First-principles data

compound, system, theory, remark, specific surface energy (mean of both faces) [J/m2], total energy relative to the bulk m-phase (P21/c) [meV per cation]
"freestanding (100)-oriented Hf0.5Zr0.5O2 thin film 6 cation layers thick, cut from the ferroelectric orthorhombic Pca2_1 phase", "polar axis along c, alternating Hf and Zr planes, clean surfaces", one-shot HSE06 on r²SCAN+rVV10 orbitals and geometries, not checked against measurements; it may have no barrier to the lower form; only metastable, 1.45, 451.2